Calculated properties

OH-terminated amorphous SiO2 (4.1 OH nm⁻²), reaction O-H* + HfCp(NMe2)3 → O-Hf(C5H5)(NMe2)2* + HNMe2 (HfCp(NMe2)3 = (cyclopentadienyl)tris(dimethylamido)hafnium) at a full inhibitor layer of bis(dimethylamino)dimethylsilane (bound by SiMe2(NMe2)2 + H* → SiC4H12N* + C2H7N; 2.1 per nm²), less one molecule per cell,, lateral cell area: 1.45 nm² / HSE06-D3(BJ)//r2SCAN+rVV10 (remark: not checked against measurements; one patch of a glass that a learned potential made; the reference layer relaxed to a lower form; the slab has a lower form) / saddle-point energy relative to the isolated reactants -0.81 eV / activation energy Ea referenced to the adsorbed state 0.14 eV / ΔE‡ shift of the TS level by the inhibitor (inhibited − uninhibited, best site on each) 0.85 eV / reaction energy with the products still adsorbed, referenced to the separated reactants -1.92 eV / net reaction energy with reactants and products at infinite separation -1.53 eV